Q: What does LDA give for the (100) surface of UIrSi3 in I4mm (6.2 Å film)?
A: The WF is 4.44 eV.

Q: What does PBEsol give for the (100) facet of intermetallic Hf2CoAu in P21/m (10.0 Å film)?
A: The WF is 4.43 eV.